Simulation summary

(2×1)-reconstructed Si(100) surface with each dimer atom capped by a single H, band of the rock of CH3 bonded to C (mixed with the rock of CH2 bonded to two C; rock of CH2 bonded to C and Si; the 3rd highest in wavenumber of 3 such; one mode per cell) at the reacting site after the step Si-H* + Si(nPr)Cl3 → Si-Si(nPr)Cl2* + HCl, 1.2 nm² supercell
functional: rev-vdW-DF2
remark: the product may have lower forms
harmonic vibrational wavenumber ν̃: 781 cm-1

low quartz (silica), As–C complex (As_Si–C_Si), charge +1, C1 symmetry, local vibrational mode: the 2nd highest of 2
functional: HSE06 at r2SCAN's lattice
remark: its lab check passed, but had no case like this
ω_harm: 1533 cm-1